First-principles data

With r2SCAN+rVV10//rev-vdW-DF2, we obtain for AlI adsorbed on Mo(321) (remark: the same calculation in rev-vdW-DF2 missed its lab check on binding energies) a free energy of adsorption with harmonic vibrational contributions at 200 °C and 10 Pa of -3.45 eV, a free energy of adsorption with harmonic vibrational contributions at 300 °C and 10 Pa of -3.20 eV and a free energy of adsorption with harmonic vibrational contributions at 400 °C and 10 Pa of -2.96 eV.